First-principles data

thallium copper oxide (TlCu₃O₂) (P3̄m1, #164), (0001) surface
functional: r2SCAN+rVV10
surface energy γ: 0.39 J m⁻²

Ti3V5Co8Cu3Si8 (Pmm2), (100) surface, no spin
functional: DFT-r2SCAN
remark: may be polar
surface energy γ: 2.41 J m⁻²